Computed values

Task: estimate the HSE06 result for a near-interface Ge dangling bond with two Si and one Ge back-bonds at SiO2 on strain-relaxed Si0.5Ge0.5(001) (0.5 Å into the Si0.5Ge0.5 from interface 2, total charge +1, reaction: Ge-H + H in a bond of the channel → bare Ge + H2) (remark: one path at one site in one model; the reactants have a lower arrangement; this method missed its lab check).
Answer: energy of the initial structure minus the summed energies of a lone neutral dangling bond, a gas-phase H2 molecule and a hole at the Si0.5Ge0.5 VB maximum 0.20 eV